DFT results

HfSe3 (101) [P21/m] with a La2O2Te (101) [I4/mmm] overlayer, coincidence cell 2 / r²SCAN+rVV10 / work of separation (WoS) 0.544 J/m2 / shortest distance across the interface 2.89 angstrom / interface dipole -2.63 eV
P-3m1 Sb2Te(0001) on P63/mmc Ru(0001) / r²SCAN+rVV10 / work of separation (WoS) 2.11 J/m2 / shortest distance across the interface 2.57 angstrom / interfacial contact potential -1.15 eV
K3As (0001) [P63/mmc] with a CdS (11-20) [P63mc] overlayer / r²SCAN+rVV10 / work of separation (WoS) 1.03 J/m2 / shortest distance across the interface 2.50 angstrom / interface dipole 2.42 eV
Cmc21 MoP2(111) on P212121 BaSiO3(001) / r²SCAN+rVV10 (remark: this method failed a lab check: work of separation) / work of separation (WoS) 0.745 J/m2